DFT results

hexagonal tantalum nitride TaN (P6̄m2, No. 187), vacancy-mediated Cd diffusion, on Ta's site, paired with a vacancy of Ta / r²SCAN (remark: not checked against measurements) / impurity–vacancy binding energy (positive if attractive): 0.90 eV
tetragonal NbAl₃ intermetallic (I4/mmm, No. 139), vacancy-mediated Re diffusion, starting from Re on Al's site and a vacancy of Al, whose lowest pair has Re moved to Nb's site / RPBE on r2SCAN geometries (remark: not checked against measurements; the host rearranges differently round the pair and the lone vacancy) / impurity–vacancy binding energy (positive if attractive): 0.68 eV
hexagonal zirconium boride ZrB₂ (P6/mmm, No. 191), vacancy-mediated Ti diffusion, on Zr's site, paired with a vacancy of Zr / PBEsol on r2SCAN geometries (remark: not checked against measurements; may not be converged with the cell's size) / impurity–vacancy binding energy (positive if attractive): 0.06 eV
Ni3Si (Pm-3m), Ta migration by the vacancy mechanism, on Ni's site, paired with a vacancy of Ni / r²SCAN (remark: not checked against measurements) / impurity–vacancy binding energy (positive if attractive): 0.32 eV
cubic OsAl intermetallic (Pm3̄m, No. 221), vacancy-mediated Ti diffusion, starting from Ti on Os's site and a vacancy of Os, whose lowest pair has Ti moved to Al's site / RPBE on r2SCAN geometries (remark: not checked against measurements; the host rearranges differently round the pair and the lone vacancy) / impurity–vacancy binding energy (positive if attractive): 0.53 eV
cubic RuAl intermetallic (Pm3̄m, No. 221), vacancy-mediated Hf diffusion, on Al's site, paired with a vacancy of Al / PBEsol on r2SCAN geometries (remark: not checked against measurements; a structure wasn't relaxed in its final electronic state; the vacancy wasn't relaxed in its final electronic state; in the lowest pair an atom of Ru has filled the Al vacancy and left its own site empty) / impurity–vacancy binding energy (positive if attractive): 0.07 eV
IrAl (Pm-3m), Ni migration by the vacancy mechanism, on Al's site, paired with a vacancy of Al / r²SCAN (remark: not checked against measurements; the ideal crystal is unstable in this method; may not be converged with the cell's size) / impurity–vacancy binding energy (positive if attractive): -0.22 eV
hexagonal niobium nitride NbN (P6̄m2, No. 187), vacancy-mediated Os diffusion, on N's site, paired with a vacancy of N / r²SCAN (remark: not checked against measurements; may not be converged with the cell's size) / impurity–vacancy binding energy (positive if attractive): 2.03 eV
hexagonal titanium aluminum nitride Ti₂AlN (P6₃/mmc, No. 194), vacancy-mediated Rh diffusion, on Al's site, paired with a vacancy of Al / r²SCAN (remark: not checked against measurements) / impurity–vacancy binding energy (positive if attractive): 0.03 eV
orthorhombic nickel silicide Ni₂Si (Pnma, No. 62), vacancy-mediated Nb diffusion, on Ni's site, paired with a vacancy of Ni, axes b < a < c / r²SCAN (remark: not checked against measurements) / impurity–vacancy binding energy (positive if attractive): 0.28 eV
RhAl (Pm-3m), Y migration by the vacancy mechanism, on Al's site, paired with a vacancy of Al / RPBE on r2SCAN geometries (remark: not checked against measurements) / impurity–vacancy binding energy (positive if attractive): 0.08 eV
orthorhombic molybdenum carbide Mo₂C (Pbcn, No. 60), vacancy-mediated Ta diffusion, on Mo's site, paired with a vacancy of Mo, axes a < c < b / r²SCAN (remark: not checked against measurements) / impurity–vacancy binding energy (positive if attractive): 0.03 eV